DFT results

Q: What does HSE12s give for YLu7C3N [Cm] (remark: doubtful: it includes the strain energy of another functional's geometry)?
A: The energy of mixing from Y8C3N and Lu8C3N in the R-3m structure is 0.433 meV/atom.